Calculated properties

- α-PbO2-structured TiO2 with 1 Be replacing Ti and 1 vacant O site for every 12 formula units, lowest in energy of the arrangements tried, cell shape and volume relaxed, space group P1: r2SCAN+rVV10 (remark: not checked against measurements; the α-PbO2-type cell's phonons weren't tested) shortest lattice parameter 4.530 Å, middle lattice parameter 4.896 Å, longest lattice parameter 5.480 Å, unit-cell volume per formula unit (V/Z) 30.38 Å³, largest deviation of an atom from its ideal position 0.87 Å
- bilayer of WSSe (Se-W-S from the bottom) on MoSSe (S-Mo-Se from the bottom) in AbA CbC stacking, anion positions in capital letters, lowest plane first, strained to remove the lattice mismatch: r2SCAN+rVV10 (remark: not checked against measurements) stacking energy relative to AbA BaB 24.71 meV per unit cell, interlayer distance between facing atomic planes 3.426 Å, potential step (top vacuum minus bottom vacuum) 53.1 mV, interlayer shear phonon frequency with the layers treated as rigid 10.4 1/cm, interlayer breathing mode of rigid layers 26.9 1/cm, net electron gain of the top layer from the bottom layer -0.80 ×10¹² cm⁻²
- gas-phase reaction MoOCl4 + B(OH)(OSiH3)2 → Mo(OB(OSiH3)2)(OH)Cl4, second reactant: a molecular model of boron's hydroxyl; surface modeled: silica: ωB97M-V//ωB97X-D3(BJ) (ωB97X-V for some structures) (remark: not checked against measurements) enthalpy barrier at 298 K with respect to the free reactants on the singlet potential energy surface 124.7 kJ mol⁻¹
- bare monoclinic HfO2(-111), N atom (in C6H16NSi; bonded to 2 C and Si) of reacted SiH3(NiPr2) (split into C6H16NSi (on O) and H (on Hf)), coverage 0.76 per nm²: PBEsol ΔSCF on r2SCAN+rVV10 geometries (remark: its lab check passed, but had no case like this; other products may be lower) E_B(N 1s) (adsorbate-free surface E_vac = 0, calibrated to one experimental line) 403.73 eV
- gas-phase reaction Zr(OMe)4 + H2S → Zr(OMe)3(SH) + MeOH: ωB97M(2)//PBE0-D3(BJ) (remark: not checked against measurements; the saddle lies below the separated products; the barrier from the reactants' complex may be much higher) ΔH^‡ at 298 K for one step, referenced to isolated reactants 13.4 kJ mol⁻¹
- gas-phase dissociative electron attachment e⁻ + TaCl4(OtBu) → TaCl3(OtBu) + Cl⁻: r2SCAN-D4//ωB97X-D3(BJ) (remark: not checked against measurements) thermodynamic threshold energy at 0 K 0.46 eV
- hexagonal nickel nitride, r²SCAN geometry: PBEsol + Boltzmann transport with a constant mean free path (remark: the same calculation in r2SCAN missed its lab check; so anisotropic that a polycrystal's value can lie far from the mean) normal Hall coefficient at 295 K (low field along a, negative for n-type conduction) 1.91 ×10⁻¹⁰ m³/C, 295 K low-field ordinary Hall coefficient (B along c, electrons negative, holes positive) 4.14 ×10⁻¹⁰ m³/C, orientation-averaged normal Hall coefficient at 295 K (low field, negative for n-type conduction) 2.65 ×10⁻¹⁰ m³/C
- SiO2 on Si3N4, Si atom (bonded to 1 O at 1.57 Å and 3 N at 1.67 to 1.89 Å; 2.5 Å from the defect's centre; 0.4 Å into the amorphous Si3N4 from the interface) at an O vacancy (charge +2; 1.4 Å into the amorphous SiO2 from the interface) in a stack: PBEsol ΔSCF on HSE06 geometries (remark: atoms' shifts narrowly missed their lab check; one small model of the interface; the frozen core made Si's shifts 12% too large in test molecules) Si 2p CLS vs. mean BE inside defect-free a-Si3N4 1.80 eV, Si 2p binding energy shift due to initial-state effects, relative to the line averaged over the interior of the amorphous Si3N4 before the defect is introduced 1.55 eV, final-state shift ΔE_FS(Si 2p) vs. the mean line inside a-Si3N4 without the defect 0.25 eV
- non-crystalline InGaZnO4 formed by cooling at 3 kelvin per picosecond, Ga atom (neighbours O at 1.84, 1.85, 1.85 and 1.88 Å; nearest metal Zn at 2.92 Å; 2.62 Å from the defect) at interstitial H (charge 0; as H on metal; nearest metals Zn at 1.7 Å, Ga at 2.1 Å, Ga at 2.6 Å, In at 2.9 Å and In at 3.3 Å): HSE06 on r2SCAN geometries (remark: a learned potential made the glass; the structure isn't a minimum in HSE06; this method's Ga and In couplings were 30 to 70% too small in two measured radicals; the isotropic part lacks core polarization; this form is never the stable one in HSE06) isotropic hyperfine coupling a_iso of gallium-69 -30.2 MHz, principal value of A(⁶⁹Ga) with the smallest magnitude -29.3 MHz, intermediate-magnitude principal component of the gallium-69 hyperfine interaction -30.5 MHz, largest-magnitude principal component of the gallium-69 hyperfine interaction -30.9 MHz
- hydrolysis of Si(OH)3–OSiH3 (a cluster mimicking SiO2) at the Si–O bond promoted by H3PO4(aq), 3 extra explicit H2O, [etchant] = 1 M, associative pathway: PBE0-D3(BJ)/SMD//B3LYP-D4 (remark: this method missed its lab check) ΔG_RC relative to isolated reactants (T = 25 °C) 6.2 kJ mol⁻¹, relative Gibbs energy of TS1 (Si-O formation, 25 °C, separated reactants taken as zero) 63.1 kJ mol⁻¹, G(first intermediate, adduct) − G(separated reactants) at 25 °C 61.7 kJ mol⁻¹, Gibbs free energy change from the isolated reactants to the second transition state (hydrogen transfer) at 25 °C 68.8 kJ mol⁻¹, G_rel of intermediate 2 (adduct, 25 °C, reference: reactants at infinite separation) 67.9 kJ mol⁻¹, G(INT3, adduct) − G(separated reactants) at 25 °C 79.4 kJ mol⁻¹
- reaction 1/2 IrAl(s) + Al(CH3)3(g) → 1/2 IrAl3(s) + 3/4 C(s) + 9/4 CH4(g): rev-vdW-DF2 (remark: this method missed its lab check, putting depositions too far uphill) electronic energy change of the reaction, ΔE -1.64 eV, reaction free energy at 200 °C with each gas at 1 bar -1.99 eV, reaction free energy at 300 °C with each gas at 1 bar -2.07 eV, reaction free energy at 400 °C with each gas at 1 bar -2.14 eV
- quartz (silicon dioxide) (space group P3221), Pt_i center, charge +1, spin 1/2, about C2 symmetry, nucleus: Pt with 2 O at 2.05 Å, part of the defect and with the most spin: r2SCAN on HSE06 geometries Voronoi spin population of the atom 0.764 electrons
- w-AlN:(Ca,O) with Ca substituting 2.08% of cations and O substituting 2.08% of anions, no applied stress, one SQS realization with cell contents Al47CaN47O: r2SCAN+rVV10 average Born effective charge of Al perpendicular to the c axis 2.53 e, mean Born dynamical charge of Al along [0001] or [001] (c axis) 2.68 e, average Born effective charge of Ca perpendicular to the c axis 2.22 e, mean Born dynamical charge of Ca along [0001] or [001] (c axis) 2.33 e, average Born effective charge of N perpendicular to the c axis -2.53 e, mean Born dynamical charge of N along [0001] or [001] (c axis) -2.68 e
- gaseous WOF4, name: tetrafluorooxotungsten: ωB97M-V//ωB97X-D3(BJ) (remark: not checked against measurements) vertical ionization potential 14.09 eV, adiabatic IE 12.84 eV, vertical electron affinity 1.99 eV, EA (adiabatic) 2.49 eV, VDE of the anion 3.14 eV
- reaction 2 MoOF4(g) + 3/4 Si2H6(g) → Mo(s) + MoO2F2(g) + 3/2 SiF4(g) + 9/4 H2(g): CCSD(T) with measured sublimation enthalpies ΔH_rxn(298 K) -8.51 eV
- Si3N4 (amorphous, surface F: 4.3 nm⁻², surface NH: 4.3 nm⁻²), etch step (*N)2SiF2 + FNO(g) → (*N)SiF3 + *N(NO) (FNO breaking the Si-N back bond; once the site has reacted with 1 HF), attack on the 1.72 Å bond of the Si with pre-reaction bonds to F (1.58, 1.58 Å) and N (1.72, 1.74 Å), in a cell of 1.16 nm²: transition-state theory on RPBE//r2SCAN+rVV10 (remark: r2SCAN+rVV10 missed its lab check on barriers; a lower path may exist; its edge-sharing tetrahedra may be unusually reactive; one patch of a glass that a learned potential made; one site of one small amorphous model; the surface is metastable, as it has a lower form) log10(r/s⁻¹) for barrier crossing per vacant site from the gas at 1 Torr and 25 °C -13.8, log10(r/s⁻¹) for barrier crossing per vacant site from the gas at 1 Torr and 250 °C -7.3, log10(r/s⁻¹) for barrier crossing per vacant site from the gas at 1 Torr and 600 °C -3.7
- otherwise hydrogen-terminated Si(001) 2x1 surface, reaction Cl* + H* → HCl(g) (recombinative desorption) at the two atoms of one dimer (Si-Cl and Si-H), A = 2.36 nm² per surface cell: HSE06-D3(BJ)//r2SCAN+rVV10 with a CCSD(T) cluster correction (remark: r2SCAN+rVV10 missed its lab check on barriers; no saddle was found) activation energy E_a 2.99 eV
- the reaction CHNH2* → NH2* + CH* on Si-terminated TaSi2(10-12): harmonic transition-state theory on optB88-vdW//rev-vdW-DF2 (remark: the same calculation in rev-vdW-DF2 missed its lab check on barriers) log10 of the reverse reaction rate per site in s⁻¹ at unit coverages and 300 °C -6.6
- CN⁻ formation by electron attachment to gas-phase FCN with loss of a neutral fluorine atom, parent molecule: cyanogen fluoride: B2GP-PLYP-D3(BJ)//ωB97X-D3(BJ) (remark: not checked against measurements) thermodynamic threshold energy at 0 K 1.35 eV
- SF6 adsorbed on the clean m-ZrO2(-111) surface, molecular adsorbate, areal density 0.75 nm⁻²: r2SCAN+rVV10 E_def(surface) 0.02 eV, E(adsorbate in adsorbed geometry) − E(relaxed free adsorbate) 0.02 eV, interaction energy of the deformed adsorbate and surface -0.48 eV, nonlocal dispersion contribution to the adsorption energy -0.28 eV
- L12 NbZn3 (space group Pm-3m), r2SCAN structure: HSE Fermi velocity averaged over the Fermi surface 7.41 ×10⁵ m/s
- reactant complex of the gas-phase protolysis WH2Cp2 + HCl → WHCp2Cl + H2, in the singlet electronic state: PBE0-D3(BJ)//ωB97X-D3(BJ) (remark: not checked against measurements) H(298 K) − ΣH(free reactants, 298 K) -38.8 kJ mol⁻¹
- an isolated pair of neutral N and Sn atoms, lowest electronic state found, head-on collision, by centre-of-mass energy: scalar-relativistic Hartree-Fock (remark: not checked against measurements) distance of closest approach at 1 eV 1.727 Å, distance of closest approach at 3 eV 1.577 Å, distance of closest approach at 10 eV 1.377 Å, distance of closest approach at 30 eV 1.162 Å, distance of closest approach at 100 eV 0.890 Å, distance of closest approach at 300 eV 0.660 Å
- gaseous Si2Cl6, name: hexachlorodisilane (HCDS): ωB97X-D3(BJ) zero-point vibrational energy (ZPVE) 0.342 eV, ω_min (harmonic) 21 1/cm, maximum harmonic wavenumber ν̃_max 657 1/cm
- second transition state for Si–O bond cleavage by aqueous F⁻ in the SiO2 cluster model Si(OH)2F-OSi(OH)3, 3 further explicit waters, etchant at 1 mol/L, associative path; at this point: Si-O breaks: ωB97M-V/SMD//B3LYP-D4 Wiberg bond order between the central Si and the leaving O 0.13, IAO atomic charge at the Si centre 2.01 e, net atomic charge of the leaving O from IAO population analysis -1.05 e
- RP Ba3Hf2O7, fully relaxed, space group I4/mmm: r2SCAN+rVV10 (remark: not checked against measurements) ECN of Hf 6, maximum displacement d_max of Hf from its ideal site 0.03 Å, maximum displacement d_max of O from its ideal site 0.03 Å
- gas-phase dissociation AlEtCl2⁻ → AlCl2⁻ + C2H5: ωB97M-V//ωB97X-D3(BJ) (remark: not checked against measurements) dissociation energy at 0 K 1.71 eV
- non-crystalline In–Ga–Zn oxide with [In]:[Ga]:[Zn] = 2:2:1, In atom (bonded to 6 O at 2.05 to 2.60 Å), quenched structure 3, no defects: HSE06 on r2SCAN geometries (remark: such values missed their lab check, which had only other elements; a learned potential made the glass) ¹¹⁵In C_Q -279 MHz
- OH adsorbed on Al/Sc-terminated Al3Sc(111): rev-vdW-DF2 d_min(O–Al), adsorbate O to surface Al 2.03 Å, d_min(O–Sc), adsorbate O to surface Sc 2.19 Å, d_O–H of the adsorbed species 0.98 Å
- SiO2 on Si(110), Si atom (bonded to 4 Si at 2.35 to 2.36 Å; 3.0 Å from the defect's centre; 6.5 Å into the Si from the interface) at interstitial H (charge +1; 7.6 Å into the Si from the interface) in a stack: HSE06 ΔSCF (remark: atoms' shifts narrowly missed their lab check; one small model of the interface; the frozen core made Si's shifts 12% too large in test molecules) silicon 2p core-electron binding energy relative to its average inside the Si with the defect absent 0.43 eV
- aqueous cleavage of the Sn-O bond of Sn(OH)3-OGa(OH)2(H2O) (a cluster model of an oxide of In, Ga, Zn or Sn, such as IGZO or ITO) by H3PO4, microsolvated by 3 extra waters, 1 mol/L etchant, metal binds the entering ligand first: r2SCAN-D4/SMD//B3LYP-D4 (remark: this method missed its lab check; the change with temperature is unreliable; rough, as its top isn't a saddle; the metal has fewer neighbors than in many solids, so may react far more easily than its film; the metal may hold too few waters; ωB97M-V's barriers on metals are below measured ones; forms with a further bridge, which can be much lower, were left out) log10 of the Eyring rate constant per bond (s⁻¹) at 80 °C and 1 M etchant 4.4, log10 of the Eyring rate constant per bond (s⁻¹) at 160 °C and 1 M etchant 5.9
- polar Pca2₁ phase of HfO2 with 6.25 cat.% Lu and 6.25 cat.% Nb, zero stress, one Hf28Lu2Nb2O64 SQS supercell, coherent switching path through the t-phase: r2SCAN+rVV10 (remark: not checked against measurements) polarization reversal barrier 72.1 meV per formula unit, energy difference between the reversed and initial states at fixed dopant positions -2.3 meV per formula unit, spontaneous polarization P_s (half the switched charge along c) 54.1 μC/cm2